r2SCAN meta-GGA gives silver aluminum telluride (R3̄m, rhombohedral) a volumetric mass density of 5.405 g/cm3, an avg. NN distance rNN of 2.675 Å, a lattice parameter a of 4.095 Å, a c lattice constant of 24.76 Å and a ⟨dNN⟩ (Te site, 4-fold coordination) of 2.755 Å.
r2SCAN meta-GGA gives Ga1 N2 Si1 Ti4 (P6̄m2, hexagonal) a volumetric mass density of 5.236 g/cm3, an avg. NN distance rNN of 2.236 Å, a lattice parameter a of 2.988 Å, a c lattice constant of 13.01 Å and a ⟨dNN⟩ (Ti site, 3-fold coordination) of 2.083 Å.
HSE06+D3 predicts that Hg3As2BrCl (P1) has a volumetric mass density of 6.776 g/cm3, an avg. NN distance rNN of 2.478 Å, a lattice parameter a of 4.453 Å, a unit-cell parameter b of 5.995 Å, a c lattice constant of 8.468 Å and an average distance from Cl to the nearest atom of 2.424 Å.
r2SCAN+D3(BJ) predicts that As3 S6 Sc1 (R3m, rhombohedral) has a volumetric mass density of 3.766 g/cm3, an avg. NN distance rNN of 2.515 Å, a lattice parameter a of 3.628 Å, a c lattice constant of 53.62 Å and a mean distance between the S site and its first-shell neighbors of 2.584 Å.
r2SCAN meta-GGA predicts that Au1 La1 Pd1 Y1 (F4̄3m, cubic) has a volumetric mass density of 9.134 g/cm3, an avg. NN distance rNN of 3.154 Å, a lattice parameter a of 7.283 Å and a ⟨dNN⟩ (Au site, 8-fold coordination) of 3.154 Å.
r2SCAN meta-GGA gives C2 Hf2 Zr1 (Immm, orthorhombic) a volumetric mass density of 10.30 g/cm3, an avg. NN distance rNN of 2.266 Å, a lattice parameter a of 3.324 Å, a unit-cell parameter b of 4.605 Å, a c lattice constant of 9.945 Å and a ⟨dNN⟩ (Hf site, 4-fold coordination) of 2.273 Å.
r2SCAN meta-GGA predicts that F3 Li2 Na1 (I4/mmm, tetragonal) has a volumetric mass density of 2.493 g/cm3, an avg. NN distance rNN of 1.976 Å, a lattice parameter a of 3.624 Å, a c lattice constant of 9.524 Å and a ⟨dNN⟩ (Na site, 22-fold coordination) of 2.966 Å.
HSE06 hybrid DFT predicts that Mg2 Pb3 Se3 Te3 Zn1 (P31m, trigonal) has a volumetric mass density of 6.032 g/cm3, an avg. NN distance rNN of 2.735 Å, a lattice parameter a of 7.446 Å, a c lattice constant of 7.770 Å and a ⟨dNN⟩ (Pb site, 4-fold coordination) of 3.133 Å.
r2SCAN meta-GGA predicts that Cd4 Sn1 Te5 (R3̄m, rhombohedral) has a volumetric mass density of 6.949 g/cm3, an avg. NN distance rNN of 3.040 Å, a lattice parameter a of 4.335 Å, a c lattice constant of 53.14 Å and a ⟨dNN⟩ (Cd site, 6-fold coordination) of 3.053 Å.
HSE06 hybrid DFT predicts that cesium bromide (P6₃/mmc, hexagonal) has a volumetric mass density of 3.561 g/cm3, an avg. NN distance rNN of 3.679 Å, a lattice parameter a of 5.069 Å, a c lattice constant of 8.919 Å and a ⟨dNN⟩ (Br site, 6-fold coordination) of 3.679 Å. Experimentally, CsBr (CsCl structure, Pm-3m) has a density of 4.456 g/cm³.
r2SCAN meta-GGA predicts that NiCuAl2 (P4/mmm) has a volumetric mass density of 5.965 g/cm3, an avg. NN distance rNN of 2.516 Å, a lattice parameter a of 4.097 Å, a c lattice constant of 2.923 Å and a ⟨dNN⟩ (Cu site, 14-fold coordination) of 2.683 Å.
HSE06 hybrid DFT predicts that TaV3O10 (P1) has a volumetric mass density of 5.416 g/cm3, an avg. NN distance rNN of 1.716 Å, a lattice parameter a of 4.727 Å, a unit-cell parameter b of 5.398 Å, a c lattice constant of 6.490 Å and a Ta–neighbour distance averaged over the 6 closest atoms of 1.994 Å.
HSE06 hybrid DFT predicts that Be1 Cs2 O2 (I4/mmm, tetragonal) has a volumetric mass density of 4.120 g/cm3, an avg. NN distance rNN of 2.055 Å, a lattice parameter a of 4.395 Å, a c lattice constant of 12.80 Å and a ⟨dNN⟩ (Cs site, 5-fold coordination) of 3.124 Å.
r2SCAN meta-GGA gives Cu4 In1 Li1 (F4̄3m, cubic) a volumetric mass density of 7.510 g/cm3, an avg. NN distance rNN of 2.586 Å, a lattice parameter a of 6.928 Å and a ⟨dNN⟩ (In site, 16-fold coordination) of 2.905 Å.
r2SCAN meta-GGA predicts that MgHgS2 (R3m) has a volumetric mass density of 4.939 g/cm3, an avg. NN distance rNN of 2.480 Å, a lattice parameter a of 4.108 Å, a c lattice constant of 19.95 Å and a minimum distance from Hg to any other atom of 2.554 Å.
r2SCAN meta-GGA gives Ag4 Br5 Na1 (I4/mmm, tetragonal) a volumetric mass density of 5.783 g/cm3, an avg. NN distance rNN of 2.884 Å, a lattice parameter a of 4.109 Å, a c lattice constant of 29.04 Å and a ⟨dNN⟩ (Br site, 6-fold coordination) of 2.905 Å.